Simulation summary

[r²SCAN] orthorhombic SrScRhO4 (Pnma, no. 62): formation energy = -2.6 eV per atom
[r²SCAN] cubic K6MgCl8 (Fm-3m, no. 225): formation energy = -2.2 eV per atom
[r2SCAN+rVV10] triclinic CuHgCd2AlTe5 (P1, no. 1): formation energy = -0.4 eV per atom
[r2SCAN+rVV10] triclinic Cs3(P2O2F10)(PF6) (P-1, no. 2): formation energy = -2.9 eV per atom
[rev-vdW-DF2] BiAsTe2S (R3m): formation energy = -0.1 eV per atom
[r2SCAN+U] triclinic SrHfV2O8 (P-1, no. 2): formation energy = -3.0 eV per atom
[r2SCAN+rVV10] NaSc2HfO2N2 (R-3m): formation energy = -2.7 eV per atom
[r2SCAN+rVV10] triclinic Te2Se4 (P-1, no. 2): formation energy = 0.0 eV per atom